1. (0001) face of 4H-SiC fully covered with OH, one on each surface Si atom, ordered monolayer of the aminosilane C16H37NSi (O-H* + R-SiMe2(NMe2) → O-SiMe2R* + HNMe2, R = dodecyl): r2SCAN+rVV10 on rev-vdW-DF2 geometries (remark: not checked against measurements; on the hexagonally stacked one of this polytype's two terraces; a small difference, which magnifies errors; at one density or more, the reference surface relaxed to a lower form) ΔE per added molecule (2.44 → 3.05 molecules/nm², ΔE < 0 favorable) -0.7 eV
2. bare anatase TiO2(101), ordered monolayer of the carboxylic acid C13H23F3O2 (R-COOH → RCOO* + H*, R = 12,12,12-trifluorododecyl, H* on a surface anion): optB88-vdW on rev-vdW-DF2 geometries (remark: not checked against measurements; a small difference, which magnifies errors; at one density or more, protons moved, so the layer isn't quite the equation's product) ΔE per added molecule (3.45 → 3.88 molecules/nm², ΔE < 0 favorable) -2.8 eV
3. bare Ta(110), ordered monolayer of the amine C4H11N (R-NH2 → RNH2*, R = butyl): BEEF-vdW on rev-vdW-DF2 geometries (remark: not checked against measurements; a small difference, which magnifies errors) ΔE per added molecule (3.72 → 4.35 molecules/nm², ΔE < 0 favorable) -1.3 eV, ΔE per added molecule (4.35 → 5.21 molecules/nm², ΔE < 0 favorable) -0.1 eV
4. unmodified NiAl (110) surface, ordered monolayer of the sulfonic acid C18H38O3S (R-SO3H → RSO3* + ½ H2, R = octadecyl): optB88-vdW on rev-vdW-DF2 geometries (remark: not checked against measurements; a small difference, which magnifies errors) ΔE per added molecule (3.46 → 4.33 molecules/nm², ΔE < 0 favorable) -4.1 eV
5. pristine α-Al2O3(1-102), ordered monolayer of the sulfonic acid C6H6O3S (R-SO3H → RSO3* + H*, R = phenyl, H* on a surface anion): r2SCAN+rVV10 on rev-vdW-DF2 geometries (remark: not checked against measurements; a small difference, which magnifies errors) ΔE per added molecule (2.74 → 4.11 molecules/nm², ΔE < 0 favorable) -4.0 eV
6. pristine m-ZrO2(001), ordered monolayer of the amine C10H6F17N (R-NH2 → RNH2*, R = 1H,1H,2H,2H-perfluorodecyl): BEEF-vdW on rev-vdW-DF2 geometries (remark: not checked against measurements; the surface may rebuild to a lower form; a small difference, which magnifies errors; at one density or more, includes a rearrangement of the surface) ΔE per added molecule (1.86 → 2.48 molecules/nm², ΔE < 0 favorable) -2.2 eV, ΔE per added molecule (2.48 → 3.73 molecules/nm², ΔE < 0 favorable) -1.8 eV
7. clean tungsten (110) surface, ordered monolayer of the thiol C18H38S (R-SH → RS* + ½ H2, R = octadecyl): r2SCAN+rVV10 on rev-vdW-DF2 geometries (remark: not checked against measurements; a small difference, which magnifies errors) ΔE per added molecule (3.54 → 4.04 molecules/nm², ΔE < 0 favorable) -3.8 eV, ΔE per added molecule (4.04 → 4.72 molecules/nm², ΔE < 0 favorable) -4.2 eV
8. clean iridium (111) surface, ordered monolayer of the carboxylic acid C12H22O2 (R-COOH → RCOO* + ½ H2, R = undec-10-enyl): optB88-vdW on rev-vdW-DF2 geometries (remark: not checked against measurements; a thicker slab probably binds a little more strongly; a small difference, which magnifies errors) ΔE per added molecule (3.93 → 4.49 molecules/nm², ΔE < 0 favorable) -2.3 eV, ΔE per added molecule (4.49 → 5.24 molecules/nm², ΔE < 0 favorable) -1.7 eV